First-principles data

* magnesia (MgO), C_Mg: r2SCAN with HSE06 band edges ZPL energy for electron capture by the +2 charge state 3.68 eV, Franck–Condon shift for electron capture at charge +2 2.19 eV, mean phonon energy Eph for capture of an electron by the +2 charge state 89 meV, Huang–Rhys factor (lower bound) for electron capture in the +2 charge state 24.5, classical barrier for nonradiative electron capture in the +2 charge state 0.25 eV, PL band width W(300 K) for electron capture by the +2 state 1.07 eV
* amorphous InGaZnO₄ with 6.9×10¹⁴ OH/cm², reaction O-H* + SiH3(NiPr2) → O-SiH3* + HNiPr2 (first ligand exchange), surface cell area 1.16 nm²: RPBE//r2SCAN+rVV10 (remark: not checked against measurements; one patch of a glass that a learned potential made) E_ads before reaction (negative = bound) 0.57 eV, E(separated products) − E(separated reactants) -0.62 eV, reaction energy ΔE, separated reactants → separated products, at the most favorable site found -0.71 eV